{"formula": "Na2CrNpSe4", "sg": "P2/m", "xc": "DFT (r2SCAN)", "sizes of spin moments (with spin-orbit coupling, Cr) [μB]": 3.31, "sizes of spin moments (with spin-orbit coupling, Np) [μB]": 3.36, "net spin moment (with spin-orbit coupling) [μB per formula unit]": 6.87}
{"formula": "Sr6CeO8", "sg": "Fm-3m", "xc": "r2SCAN shifted to the HSE06 gap", "onset of direct absorption at 10 per μm [eV]": 5.31, "direct absorption at 589 nm [per μm]": 0.00, "efficiency of an ideal solar cell 0.5 μm thick by direct absorption [%]": 0.0}
{"formula": "LaVN3", "sg": "P1", "xc": "hybrid DFT (HSE06)", "calculated band gap [eV]": 1.6}
{"formula": "TlScSnF6", "sg": "P3", "xc": "DFT (r2SCAN)", "energy above hull [meV/atom]": 65, "cohesive energy [eV/atom]": 4.71, "density [g/cm³]": 5.10, "formation energy with spin-orbit coupling [eV/atom]": -3.055}
{"formula": "BaSb2As", "sg": "C2/m", "xc": "r2SCAN+rVV10", "colour CIELAB (L*)": 71, "colour CIELAB (a*)": 0.00, "colour CIELAB (b*)": -2, "colour CIELAB (C*)": 2}
{"formula": "TlPdRhF6", "sg": "P312", "xc": "r2SCAN shifted to the HSE06 gap", "refractive index at 589 nm (across c)": 1.79, "refractive index at 589 nm (along c)": 1.73}
{"formula": "Sc2MgAg2", "sg": "P4/mbm", "xc": "DFT (r2SCAN)", "absorption of a small sphere in water (400 to 700 nm) [μm²/μm³]": 28, "absorption of a small sphere in water (700 to 1350 nm) [μm²/μm³]": 5.9}
{"formula": "SrTi2Sb2O", "sg": "P4/mmm", "xc": "DFT (r2SCAN)", "calculated band gap with spin-orbit coupling [eV]": 0.00}